Computed values

| Crystal | System | Functional | Remark | Result |
|---|---|---|---|---|
| O_Nb in NbSi$_2$(10$\bar{1}$2) (Si-terminated, site depth 1.2 Å) | relaxed O position: off-site | rev-vdW-DF2 | - | z(O) − z(top atoms of clean surface) 0.36 angstrom; off-centre displacement of the oxygen atom 1.95 angstrom; shortest O–Si distance 1.70 angstrom; Bader charge on O -1.56 e; largest host-lattice atomic displacement u$_{max}$ 0.83 angstrom |
| transition state for diffusion of O into the Si-terminated C54-TiSi2(111) surface | axes a < b < c, the most weakly bound atom of an adsorbed layer of 10.3 O atoms/nm² (7 per cell), with the others left on the surface, between its most stable site on the surface and that up to 2.15 Å deep | rev-vdW-DF2 | the clean surface is partly reconstructed | z(O) − z(top atoms of clean surface) -3.27 angstrom; shortest O–Si distance 1.70 angstrom; shortest O–Ti distance 1.94 angstrom; distance between O and its nearest O neighbour in the adsorbed layer 3.84 angstrom; Bader charge on O -1.48 e |
| O/IrAl(110) (Al–Ir-terminated surface) | 5 O* per cell, areal density 9.8 nm⁻², weakest-binding O at its minimum-energy site, other O* staying adsorbed | rev-vdW-DF2 | - | z(O) − z(top atoms of clean surface) 1.06 angstrom; shortest O–Al distance 1.80 angstrom; distance between O and its nearest O neighbour in the adsorbed layer 2.91 angstrom; Bader charge on O -1.35 e |
| transition state for diffusion of O into the Si-terminated tetragonal WSi2(112) surface | O coverage 9.7 nm⁻² (8 per cell), least strongly bound atom between its lowest-energy surface and subsurface (depth ≤ 2.15 Å) sites, others stay on the surface | rev-vdW-DF2 | the layer reconstructs the surface, and other reconstructions may be lower | z(O) − z(top atoms of clean surface) -0.16 angstrom; shortest O–Si distance 1.82 angstrom; shortest O–W distance 2.24 angstrom; distance between O and its nearest O neighbour in the adsorbed layer 2.59 angstrom; Bader charge on O -1.58 e |
| single O_Al defect 5.8 Å beneath the Al-terminated RuAl(100) surface | relaxed O position: off-site | rev-vdW-DF2 | - | z(O) − z(top atoms of clean surface) -5.79 angstrom; off-centre displacement of the oxygen atom 1.39 angstrom; shortest O–Al distance 1.84 angstrom; shortest O–Ru distance 2.10 angstrom; Bader charge on O -1.16 e; largest host-lattice atomic displacement u$_{max}$ 0.24 angstrom |
| subsurface interstitial O under the Si-terminated NiSi2(111) surface | 2.0 O atoms/nm², most stable site up to 2.58 Å deep | rev-vdW-DF2 | - | z(O) − z(top atoms of clean surface) -2.44 angstrom; shortest O–Si distance 1.68 angstrom; shortest O–Ni distance 1.91 angstrom; Bader charge on O -1.57 e |
| O in-diffusion saddle point for the mixed Al–Sc termination of Al$_3$Sc(111) | the most weakly bound atom of an adsorbed layer of 4.6 O atoms/nm² (4 per cell), with the others left on the surface, between its most stable site up to 2.15 Å deep and that 2.15 to 4.3 Å deep | rev-vdW-DF2 | - | z(O) − z(top atoms of clean surface) -2.63 angstrom; shortest O–Al distance 1.80 angstrom; shortest O–Sc distance 2.13 angstrom; distance between O and its nearest O neighbour in the adsorbed layer 4.34 angstrom; Bader charge on O -1.75 e |
| the transition state for diffusion of O into the Ta(110) surface | 1.6 O atoms/nm², between its most stable site on the surface and that up to 2.15 Å deep | rev-vdW-DF2 | - | z(O) − z(top atoms of clean surface) -0.51 angstrom; shortest O–Ta distance 2.00 angstrom; Bader charge on O -1.31 e |
| oxygen interstitial in the subsurface region of Rh(100) | 6 O* per cell, areal density 10.4 nm⁻², weakest-binding one moved to its minimum-energy site in the first 2.15 Å under the surface, other O* staying adsorbed | rev-vdW-DF2 | the layer reconstructs the surface, and other reconstructions may be lower | z(O) − z(top atoms of clean surface) -0.33 angstrom; shortest O–Rh distance 1.97 angstrom; distance between O and its nearest O neighbour in the adsorbed layer 2.74 angstrom; Bader charge on O -0.90 e |
| subsurface O_i in MoSi$_2$(112) (tetragonal, Si termination) | 4 O* per cell, areal density 4.8 nm⁻², weakest-binding one moved to its minimum-energy site in the first 2.15 Å under the surface, other O* staying adsorbed | rev-vdW-DF2 | - | z(O) − z(top atoms of clean surface) -0.88 angstrom; shortest O–Si distance 1.78 angstrom; distance between O and its nearest O neighbour in the adsorbed layer 2.30 angstrom; Bader charge on O -1.64 e |
| O_Mo in Mo$_3$Si(110) (Si-terminated, site depth 4.1 Å) | relaxed O position: off-site | rev-vdW-DF2 | - | z(O) − z(top atoms of clean surface) -4.06 angstrom; off-centre displacement of the oxygen atom 1.33 angstrom; shortest O–Si distance 1.77 angstrom; shortest O–Mo distance 2.14 angstrom; Bader charge on O -1.36 e; largest host-lattice atomic displacement u$_{max}$ 0.26 angstrom |
| Al(111) with one Al atom 2.4 Å below the surface replaced by O | relaxed O position: off-site | rev-vdW-DF2 | metastable, as the impurity lies lower away from the site | z(O) − z(top atoms of clean surface) -1.64 angstrom; off-centre displacement of the oxygen atom 1.87 angstrom; shortest O–Al distance 1.82 angstrom; Bader charge on O -1.74 e; largest host-lattice atomic displacement u$_{max}$ 0.22 angstrom |
| oxygen interstitial in the subsurface region of Ru(0001) | 3 O adatoms per cell (5.2 nm⁻²), the most weakly bound one moved to its preferred site between 2.15 and 4.3 Å deep while the rest remain adsorbed | rev-vdW-DF2 | - | z(O) − z(top atoms of clean surface) -3.50 angstrom; shortest O–Ru distance 1.89 angstrom; distance between O and its nearest O neighbour in the adsorbed layer 4.92 angstrom; Bader charge on O -0.92 e |
| atomic oxygen on Cu(111) | O areal density 2.0 nm⁻², minimum-energy site | rev-vdW-DF2 | - | z(O) − z(top atoms of clean surface) 1.19 angstrom; shortest O–Cu distance 1.89 angstrom; Bader charge on O -0.92 e |
| TS for inward diffusion of O at Si-terminated CoSi$_2$(111) | θ_O = 2.0 atoms/nm², between the lowest surface minimum and the lowest subsurface minimum at depth ≤ 2.58 Å | rev-vdW-DF2 | - | z(O) − z(top atoms of clean surface) -1.32 angstrom; shortest O–Si distance 1.73 angstrom; shortest O–Co distance 1.93 angstrom; Bader charge on O -1.61 e |
| subsurface interstitial O under the Al/Ni-terminated NiAl(110) surface | the most weakly bound atom of an adsorbed layer of 10.0 O atoms/nm² (7 per cell), with the others left on the surface, most stable site up to 2.15 Å deep | rev-vdW-DF2 | - | z(O) − z(top atoms of clean surface) -0.88 angstrom; shortest O–Al distance 1.82 angstrom; shortest O–Ni distance 2.11 angstrom; distance between O and its nearest O neighbour in the adsorbed layer 2.60 angstrom; Bader charge on O -1.44 e |